{"formula": "bare Al(111) substrate", "case": "ordered monolayer of the thiol C12H10S (R-SH → RS* + ½ H2, R = biphenyl-4-yl), grafting density 4.84 molecules/nm², 2 per simulation cell", "xc": "r2SCAN+rVV10 on rev-vdW-DF2 geometries", "remark": "not checked against measurements", "work function of the bare surface [eV]": 4.16}